Calculated properties

formula  space group  system  theory  result
Be2SnPbSb4  I-4  -  PET-OMAD-S (machine-learned potential)  transverse speed of sound in a polycrystal 1.956 km/s; elastic Debye temperature 214.0 K
La4BiAs2Te  #2  -  GAM  density of states within about 0.4 eV of the Fermi level 0.917 states/eV per atom
WO2Cl2  #9  free-standing 2D crystal, 1 monolayer  r2SCAN+rVV10  mean electron mass 0.52 m_e
TiRu6Al5  #65  (010) surface plane, film thickness 12.7 Å  r2SCAN+SOC  work function 4.73 eV